We ran r²SCAN on tetragonal AlIr4Fe2Mg (space group P4/mmm, #123) and found that its shear modulus G is 122 GPa and its elastic modulus is 312 GPa.
When monoclinic Cu2Mn3As3O12(110) (space group C2/c, #15) (on: cation) is calculated with r2SCAN+U, the energy change upon CO adsorption on a metal or metalloid ion is -0.63 eV, the energy change upon H2O adsorption on a metal or metalloid ion is -1.04 eV and the adsorption energy difference (CO minus H2O) at a metal or metalloid cation site is 0.41 eV.